Computed values

OFR2 gives B2CCoRhY (I-4m2, tetragonal) (remark: doubtful: it includes the strain energy of another functional's geometry) an excess enthalpy over a mechanical mixture of I4/mmm YRh2B2C and I4/mmm YCo2B2C of 4.283 meV per atom.